Relaxed structures from a DFT study of the gas-phase oxidative addition Ir(hfac)(CO) + HI → IrH(hfac)I(CO); hfac: hexafluoroacetylacetonate

They can include metastable forms and fragments. Learned potentials proposed many of the starting structures.

A free molecule (6 C, 6 F, 2 H, 1 I, 1 Ir and 3 O atoms, singlet), relaxed in ωB97X-D3(BJ):
19
pbc="F F F"
Ir -0.825 -0.225 -1.962
C -2.504 -0.093 -2.727
O -3.534 -0.001 -3.201
H -0.7 1.27 -2.243
I 0.123 -0.807 -4.274
O -1.518 0.096 -0.032
C -0.803 0.189 1
C 0.584 0.044 1.117
H 1.043 0.16 2.095
C 1.394 -0.283 0.026
O 1.059 -0.456 -1.18
C 2.909 -0.494 0.25
F 3.266 -0.275 1.526
F 3.242 -1.752 -0.065
F 3.607 0.342 -0.527
C -1.637 0.499 2.264
F -2.57 -0.447 2.439
F -2.253 1.681 2.122
F -0.883 0.551 3.371

The reactants' complex (6 C, 6 F, 2 H, 1 I, 1 Ir and 3 O atoms, singlet), relaxed in ωB97X-D3(BJ):
19
pbc="F F F"
Ir -0.366 0.248 2.049
C 0.564 0.656 3.571
O 1.143 0.913 4.53
O -1.443 -0.21 0.36
C -0.962 -0.299 -0.807
C 0.358 -0.121 -1.213
H 0.604 -0.235 -2.265
C 1.386 0.201 -0.312
O 1.314 0.376 0.932
C 2.824 0.38 -0.845
F 3.267 1.615 -0.574
F 2.9 0.195 -2.173
F 3.647 -0.501 -0.257
C -2.033 -0.661 -1.856
F -1.542 -0.702 -3.103
F -3.028 0.24 -1.831
F -2.559 -1.865 -1.578
I -2.572 0.053 3.326
H -3.503 -0.282 2.046
